2H-strontium nickelate was studied in DFT (r2SCAN), where its CBM effective mass equals 1.37 m₀. Within r2SCAN+D3(BJ), MgSn4ZnO6 [Cm] is found to have a CBM effective mass of 0.51 m₀. Within r2SCAN+D3(BJ)-ATM, SnZrBr6 [R-3] is found to have a CBM effective mass of 0.57 m₀. Within DFT-LDA, Mg1 Se4 Si1 Tl2 [No. 121] (remark: doubtful: the gap is so narrow that the bands may be inverted) is found to have a CBM effective mass of 0.26 m₀. Within DFT (r2SCAN), Ba1 Ge1 Mg1 [No. 198] (remark: doubtful) is found to have a CBM effective mass of 0.36 m₀. Within DFT (PBEsol), Mg4 Se7 Te1 Zn4 [No. 6] is found to have a CBM effective mass of 0.14 m₀. zinc metasilicate [No. 30] was studied in vdW-DF3-opt2, where its CBM effective mass equals 0.32 m₀. Within DFT (r2SCAN), Ce2 O1 S3 [No. 224] is found to have a CBM effective mass of 3.10 m₀. Al3 As2 Ga1 Sb2 [No. 8] was studied in MS2 (remark: doubtful), where its CBM effective mass equals 0.14 m₀. Ge1 S1 Se1 [No. 49] was studied in r2SCAN+D3(BJ), where its CBM effective mass equals 0.57 m₀. Within DFT (r2SCAN), Cd1 Na2 S3 Se1 Si1 [No. 8] is found to have a CBM effective mass of 0.31 m₀. Cd1 Mg3 O8 Sn2 [No. 6] was studied in WC, where its CBM effective mass equals 0.26 m₀. Within DFT (r2SCAN), Sr5Nb3VO15 [P3m1] (remark: doubtful) is found to have a CBM effective mass of 4.11 m₀. gallium sesquiselenide [No. 12] was studied in DFT (r2SCAN) (remark: doubtful), where its CBM effective mass equals 0.18 m₀. Cd1 Se1 Te4 Zn4 [No. 160] was studied in DFT (r2SCAN), where its CBM effective mass equals 0.13 m₀. Within DFT (r2SCAN), Al2 As3 Ga4 P1 Sb2 [No. 1] is found to have a CBM effective mass of 0.10 m₀.